Calculated properties

r2SCAN+rVV10 run on cubic GaPtZrLi (1 1 0) (#216), 4.4 Å slab finished: specific surface energy = 1.8 J/m^2
DFT-HSE06 run on BaIrSnGe (P4/nmm), (100) surface, 4.2 Å film (remark: doubtful: it includes the strain energy of another functional's geometry) finished: specific surface energy = 0.7 J/m^2
SCAN run on tetragonal TlS (I4/mcm), (101) surface, 10.2 Å film (remark: doubtful: it includes the strain energy of another functional's geometry) finished: specific surface energy = 0.3 J/m^2
DFT (LDA) run on monoclinic SnNaF₂Cl (1 1 0) (#11), 10.0 Å slab (remark: doubtful: it includes the strain energy of another functional's geometry) finished: specific surface energy = 0.6 J/m^2
DFT-PBEsol run on Ag4CuIn3 (P3m1), (11-20) surface, 4.6 Å film finished: specific surface energy = 0.8 J/m^2
DFT-PBEsol run on CaPtAl (Pnma), (100) surface, 3.5 Å film finished: specific surface energy = 1.3 J/m^2
EAM (force field) run on orthorhombic Ni₂PtFe₃ (1 0 0) (#65), 7.2 Å slab finished: specific surface energy = 2.1 J/m^2
DFT-HSE06 run on rhombohedral ZnRu₄Ti₃ (112̄0) (#166), 10.7 Å slab (remark: doubtful: it includes the strain energy of another functional's geometry) finished: specific surface energy = 2.6 J/m^2
DFT-PBEsol run on monoclinic MoZnO₄ (1 1 0), 10.8 Å slab finished: specific surface energy = 0.6 J/m^2
DFT-r2SCAN run on orthorhombic Sn₃Au₃K (1 0 0) (#59), 9.3 Å slab finished: specific surface energy = 0.5 J/m^2
DFT-r2SCAN run on tetragonal NiCrSrP₂ (1 0 0) (#119), 11.4 Å slab (remark: doubtful) finished: specific surface energy = 1.0 J/m^2
WC run on orthorhombic PtSiS (1 0 0) (#29), 8.6 Å slab (remark: doubtful: it includes the strain energy of another functional's geometry) finished: specific surface energy = 1.5 J/m^2
PET-OMat-S+D3(BJ) (machine-learned potential) run on orthorhombic ZnHgMgS₃ (1 0 0) (#44), 7.9 Å slab finished: specific surface energy = 0.6 J/m^2
optB86b-vdW run on tetragonal PdTi₂Si₂ (1 0 0) (#127), 12.4 Å slab (remark: doubtful: it includes the strain energy of another functional's geometry) finished: specific surface energy = 2.3 J/m^2
DFT-r2SCAN run on cubic Cd₂AgCe (1 1 0) (#225), 5.0 Å slab (remark: doubtful: it includes the strain energy of another functional's geometry) finished: specific surface energy = 0.8 J/m^2
PET-OMAD-S (machine-learned potential) run on tetragonal Ag₂Cs₃Cl₃Br₂ (1 0 0) (#139), 7.7 Å slab finished: specific surface energy = 0.1 J/m^2
HSEsol+SOC run on orthorhombic AuNb (1 0 0) (#67), 3.6 Å slab (remark: doubtful: it includes the strain energy of another functional's geometry) finished: specific surface energy = 2.1 J/m^2
BEEF-vdW run on orthorhombic AuPd₂Zr₂ (0 0 1) (#63), 7.3 Å slab (remark: doubtful: it includes the strain energy of another functional's geometry) finished: specific surface energy = 1.4 J/m^2
SOGGA run on Au2Al (Pnma), (100) surface, 13.6 Å film (remark: doubtful: it includes the strain energy of another functional's geometry) finished: specific surface energy = 1.5 J/m^2
DFT-r2SCAN run on tetragonal Ni₂SrSb₂ (1 0 0) (#129), 6.7 Å slab finished: specific surface energy = 0.8 J/m^2
PET-OMAD-S (machine-learned potential) run on tetragonal SnAu₂BaSb (1 0 0) (#119), 9.4 Å slab finished: specific surface energy = 0.6 J/m^2
DFT-HSE06 run on monoclinic Sn₂Ni₃CuAu (0 1 0) (#8), 3.9 Å slab (remark: doubtful: it includes the strain energy of another functional's geometry) finished: specific surface energy = 1.1 J/m^2
DFT-PBEsol run on trigonal Zn₂Ni₃Zr (101̄0) (#164), 3.6 Å slab finished: specific surface energy = 1.9 J/m^2
DFT-PBEsol run on cubic Co₂TiSc (1 1 0) (#225), 4.3 Å slab finished: specific surface energy = 1.7 J/m^2